{"formula": "gas-phase reaction MoCl3 → MoCl2 + Cl", "xc": "PBE0-D3(BJ)", "enthalpy of reaction at 298 K [kJ/mol]": 385.0, "ΔrS(298 K, 1 bar) [J/(mol K)]": 135}